DFT results

monoclinic Hg2Cu4SiGeS8 [Pm, #6] was studied in HSE06 hybrid DFT, where its calculated bandgap equals 1.5 eV.